Computed values

PBE0-D3(BJ) predicts that the gas-phase reaction Pd(dmamp)2 → Pd(dmamp) + dmamp (dmamp: 1-dimethylamino-2-methyl-2-propoxo) has a Pd-O distance to the leaving ligand in the reactant of 1.983 Å, a Pd-N distance to the leaving ligand in the reactant of 2.053 Å, a total Wiberg-Mayer bond order to the leaving ligand of 0.84, a Bader charge on the leaving ligand in the reactant of -0.40 e and an electronic dissociation energy to unrelaxed fragments of 450 kJ/mol.
HSE06 hybrid DFT gives Hf0.5Zr0.5O2:In (Pca2₁, 12.5% cation-site substitution, 3.12% of O sites vacant for charge balance) (fully relaxed, one Hf14Zr14In4O62 special quasirandom structure (SQS), single-domain, x_1 along the long axis and x_3 along P, with P referenced to fluorite) (remark: not checked against measurements) a piezoelectric constant e31 of -1.36 C/m², a piezoelectric constant e32 of -1.37 C/m², a piezoelectric constant e15 of -0.08 C/m² and a piezoelectric constant e24 of 0.51 C/m².